| crystal | space group | case | theory | ΔEf [eV] |
|---|---|---|---|---|
| Al6C3N2 | R-3m | point defect V_N^{×}, 33-atom supercell, referenced to the pure elements | PBE | 4.20 |
| ordered In0.25Ga0.75S | P3m1 | point defect V_S^{×} (site 2 of 4), 32-atom supercell, referenced to the pure elements | r2SCAN+D3(BJ) | 3.61 |